Calculated properties

Calculations on B trapped at a vacancy of Si in VSi₂ (vanadium disilicide) (P6₂22) (boron with 5 Si and 5 V in its coordination shell) with r²SCAN yield a vibrational energy ħω of B in the fixed host (lowest of three modes) of 35 meV, a vibrational energy ħω of B in the fixed host (middle of three modes) of 36 meV and a vibrational energy ħω of B in the fixed host (highest of three modes) of 44 meV.